Simulation summary

Formula  Symmetry  System  Functional  Surface energy per unit area [J m⁻²]
orthorhombic W-Mo compound W₅Mo₂  Fmmm  (1 0 0) surface plane, t_film = 7.9 Å  EAM (force field)  2.84
orthorhombic TiCoSi (titanium cobalt silicide)  Pnma  (1 0 0) surface plane, t_film = 12.2 Å  SevenNet-l3i5 (machine-learned potential)  2.21
monoclinic TaTiGeSi₃  C2  (1 0 0) surface plane, t_film = 4.2 Å  PBEsol  1.74
tetragonal Ag-Cu-Sn compound AgCuSn  I4/mmm  (0 0 1) surface plane, t_film = 12.8 Å  PBE  0.42